Simulation summary

formula	space group	method	result
Ca2NiCu4Ga3	P-4m2	r2SCAN	bulk modulus B 84 GPa
quaternary Heusler SnNiCoMn	F-43m	r2SCAN	5s orbital population per Sn atom (occupied states) 1.4; occupied Sn 5s band centre relative to EF -9.07 eV; 5p orbital population per Sn atom (occupied states) 3.4; occupied Sn 5p band centre relative to EF -4.48 eV